rVV10 gives MnCoLi2 (P4/mmm) a V/N of 12.7 Å3/atom. GGA-PBEsol gives MgHgSeTe (P3m1) a V/N of 30.7 Å3/atom. r²SCAN predicts that tetragonal intermetallic Ta₅Al₃ (I4/mcm, tetragonal) has a D_calc of 12.07 g/cc, an average distance from each atom to its closest neighbor of 2.687 Å, a lattice constant a of 10.32 Å, a c lattice constant of 5.098 Å and an average distance from the Al site to its 10 nearest neighbors of 2.781 Å. vdW-DF2 gives CoPd4Zn (P4/mmm) an electronic DOS in a window of about ±0.2 eV centered on the Fermi energy of 0.743 states/eV per atom, a spin polarization near EF of -56.61 % and a maximum site-projected spin moment of 1.971 μ_B. optPBE-vdW predicts that Mo2VSe4Te2 (P3m1) has an electronic DOS in a window of about ±0.2 eV centered on the Fermi energy of 0.244 states/eV per atom, a spin polarization near EF of -24.14 % and a maximum site-projected spin moment of 0.781 μ_B. r²SCAN gives monoclinic strontium cadmium yttrium telluride (SrCd₂YTe₄) (P2/m, monoclinic) a heat of formation of -1.07 eV/atom. MACE-MPA-0 (machine-learned potential) predicts that tetragonal YbH₄P₂ (I4₁/amd, tetragonal) has a heat of formation of -0.31 eV/atom. DFT-LDA gives trigonal ordered Hg₀.₅Mg₀.₅S₀.₂₅Se₀.₇₅ (P3m1, trigonal) (remark: doubtful: it includes the strain energy of another functional's geometry) a heat of formation of -0.78 eV/atom. HSE12s predicts that Co2NiPd (P21/m) (on the lattice of Co2NiCu) (remark: doubtful: the run may have ended in a false, metastable or unconverged electronic or spin state) has a net spin moment of 1.33 μB/atom. HLE16 predicts that anti-Ruddlesden–Popper Ca₄Bi₂O (+1.2% shear strain between [001] and [100]) has a computed Eg^dir of 1.384 eV. r²SCAN predicts that tetragonal barium zirconium nitride (Ba₂Zr₂N₅) (P4/mmm, tetragonal) has a computed Eg of 0.00 eV. GGA-PBEsol gives PbInAlF6 (P312) (remark: doubtful) an effective mass of electrons of 1.72 m0. r²SCAN gives Ca2OS (I-42d) an effective mass of electrons of 0.37 m0. HSE06+D3 gives tetragonal mercury iodide (HgI) (I4/mmm, tetragonal) (at 1 GPa) a computed Eg^dir of 2.600 eV and a hole effective mass (harmonic mean over directions) of 0.490 m0. PET-OMat-S (machine-learned potential) gives tetragonal MgPdBN (P4/nmm, tetragonal) a heat of formation of -0.59 eV/atom. GGA-PBEsol predicts that monoclinic gadolinium manganese oxide (Gd₂Mn₂O₇) (C2/m, monoclinic) (-3.6% uniaxial strain along [100]) has a maximum first-shell bond length around gadolinium of 2.305 Å and a strain averaged over the two transverse directions of 1.889 %.